1. baddeleyite-type hafnium oxide, tungsten substituting for hafnium neighboring an oxygen self-interstitial, charge -1, spin 1/2, about C1 symmetry, nucleus: O with 1 W at 1.96 Å and 3 Hf at 2.18 to 2.83 Å, 1.96 Å from the atom with the most spin: r2SCAN on HSE06 geometries electric quadrupole interaction constant eQV_zz/h of O-17 -3.51 MHz, local spin population from Voronoi analysis 0.032 electrons